DFT results

V3B2 (P4/mbm), (001) plane strained biaxially by -0.8%
functional: r²SCAN
refractive index at 589 nm: 3.574
refractive index at 193 nm: 1.980

WMoIrCu (Pmm2)
functional: r²SCAN
unit cell dimension a: 2.729 Å
unit cell dimension b: 4.373 Å
length of lattice vector c: 4.810 Å
mass density: 15.49 g/cm³
mean nearest-neighbor separation: 2.692 Å
minimum first-shell distance around Ir: 2.678 Å

Co3NiCu2 (P4mm)
functional: SCAN+rVV10
remark: doubtful: it includes the strain energy of another functional's geometry
heat of formation: 0.0 eV/atom

Mg2Fe3Ga (R-3m)
functional: r²SCAN
density of states within about 0.2 eV of the Fermi energy: 0.583 states/eV per atom
spin polarization ratio near the Fermi energy: -59.18 %
G_VRH: 51.32 GPa
aggregate Young's modulus Y (VRH): 130.7 GPa
C11: 161.8 GPa
C12: 74.87 GPa

CoCu5Pd3 (Imm2), under 20 GPa
functional: GGA-PBEsol
net magnetization: 0.2 μB/atom

yttrium hexaboride (Pm-3m), (110) plane strained biaxially by +1%
functional: PET-OMat-S (machine-learned potential)
volume: 10 Å³ per atom

La2Cu2AlGa5 (Amm2)
functional: GGA-PBEsol
volume: 19 Å³ per atom

ZrGeO4 (I41/amd)
functional: MACE-MPA-0 (machine-learned potential)
heat of formation: -2.7 eV/atom

BaPb3 (R-3m), (0001) plane strained biaxially by +1.6%
functional: r²SCAN
density of states within about 0.4 eV of the Fermi energy: 0.481 states/eV per atom
elastic strain energy: 2.896 meV/atom
⟨σ_∥⟩ (tension positive): 0.927 GPa

Ba4Hf3Se10 (I4/mmm)
functional: HSE
calculated lowest direct bandgap: 1.349 eV
orientationally averaged effective hole mass (harmonic average): 0.624 m_e

Ca2CrP3 (P-1), (001) plane strained biaxially by -1%
functional: r²SCAN
unit cell dimension a: 6.003 Å
unit cell dimension b: 6.146 Å
length of lattice vector c: 7.512 Å
mass density: 3.084 g/cm³
mean nearest-neighbor separation: 2.412 Å
minimum first-shell distance around Cr: 2.179 Å

Bi2Si2O7 (C2/m)
functional: MN15-L
calculated E_g: 2.6 eV

NbNiSi3 (Cmmm), +1.6% [001] uniaxial strain, lateral dimensions fixed
functional: vdW-DF3-opt2
density of states within about 0.2 eV of the Fermi energy: 0.505 states/eV per atom

MnN2S2 (P-3m1)
functional: CAM-B3LYP
maximum site-projected spin moment: 3.370 μ_B

VHg (R-3m)
functional: GGA-PBEsol
remark: not the ground state
volume: 17 Å³ per atom

Ba2Cu2AsSbF2 (P4mm), (001) plane strained biaxially by +1.2%
functional: GGA-PBEsol
density of states within about 0.2 eV of the Fermi energy: 0.342 states/eV per atom
⟨σ_∥⟩ (tension positive): 0.918 GPa

TiMn2P2 (I4/mmm)
functional: optPBE-vdW
volume: 13 Å³ per atom

CsBr (Pm-3m), on the lattice of TlBr
functional: MS0
orientationally averaged effective hole mass (harmonic average): 0.906 m_e

Sn2Cd3S2Se3 (R3m)
functional: GGA-PBEsol
heat of formation: -0.5 eV/atom

Li4SiGeS6 (Cm), +3% biaxial strain in the (001) plane
functional: HSE
volume: 20 Å³ per atom

In3Al2As4Sb (R3m)
functional: r²SCAN+D3(BJ)
calculated E_g: 0.5 eV

L12 Ni3Fe (Pm-3m)
functional: GGA-PBEsol
net magnetization: 1.2 μB/atom
expt.: saturation moment per atom = 1.2 μB (Cu3Au type, ordered, approximate)

Ge3Si2C (P3m1)
functional: GFN1-xTB (tight binding)
volume: 20 Å³ per atom

C7H8P4Te (P21)
functional: HSE06+D3(BJ)
electron effective mass m*: 4.50 m_e